{"formula": "rhombohedral YHfP2", "sg": "R-3m", "xc": "PET-MAD-S 1.6 (machine-learned potential)", "volume [Å³/atom]": 20.1}
{"formula": "trigonal BaMgO2", "sg": "P3121", "xc": "DFT-LDA", "volume [Å³/atom]": 16.3}
{"formula": "tetragonal K4Mg4As2BiSb", "sg": "I4mm", "xc": "PET-OMat-S (machine-learned potential)", "volume [Å³/atom]": 30.6}
{"formula": "TiPd7", "sg": "I4/mmm", "xc": "PET-OMAD-S (machine-learned potential)", "volume [Å³/atom]": 14.5}
{"formula": "orthorhombic Cs3RbBr4F4", "sg": "Amm2", "xc": "hybrid DFT (HSE06)", "volume [Å³/atom]": 30.8}
{"formula": "Nb3W", "sg": "P4/mmm", "xc": "SOGGA", "volume [Å³/atom]": 16.8}
{"formula": "triclinic Y16Sc3Al5O36", "sg": "P1", "xc": "DFT (PBEsol)", "volume [Å³/atom]": 13.8}
{"formula": "rhombohedral Y3Sc2", "sg": "R-3m", "xc": "DFT (r2SCAN)", "volume [Å³/atom]": 29.8}
{"formula": "orthorhombic Cs2K4I5Br", "sg": "Amm2", "xc": "DFT (r2SCAN)", "volume [Å³/atom]": 49.0}
{"formula": "monoclinic Sc3BiS6", "sg": "P21/m", "xc": "hybrid DFT (HSE06)", "volume [Å³/atom]": 20.9}
{"formula": "monoclinic CaMn2Bi2", "sg": "P21/m", "xc": "SevenNet-l3i5 (machine-learned potential)", "remark": "not the ground state", "volume [Å³/atom]": 25.4}
{"formula": "rhombohedral Ag6Cu", "sg": "R-3m", "xc": "DFT (r2SCAN)", "volume [Å³/atom]": 16.5}
{"formula": "monoclinic Pt3Si", "xc": "DFT (r2SCAN)", "volume [Å³/atom]": 14.9}
{"formula": "monoclinic SrLa2Al2Ge4", "sg": "Cm", "xc": "PET-OMAD-S (machine-learned potential)", "volume [Å³/atom]": 22.8}
{"formula": "tetragonal RbAuC2", "sg": "P4/mmm", "xc": "DFT (r2SCAN)", "volume [Å³/atom]": 26.2}
{"formula": "MgZn2SnSe4", "sg": "I-42m", "xc": "DFT (PBEsol)", "volume [Å³/atom]": 26.6}